CaSr$_{3}$Ba$_{2}$O$_{6}$ [C2]
functional: r2SCAN meta-GGA
mixing energy relative to Sr$_{5}$CaO$_{6}$ and Ba$_{5}$CaO$_{6}$ in the C2/m structure: 19.75 meV atom⁻¹